Simulation summary

With r2SCAN meta-GGA, we obtain for the point defect Ce_Ga in wurtzite gallium nitride (charge +1) a nearest-neighbor Ce–N distance (3 N atoms) of 2.18 Å, a longitudinal force constant ΦL(Ce–N) for the 3 N atoms nearest to Ce of 9.4 eV/Å², a Ce–N distance (4th nearest N atom) of 2.22 Å and a k_stretch(Ce–N) for the 4th nearest N of 8.1 eV/Å².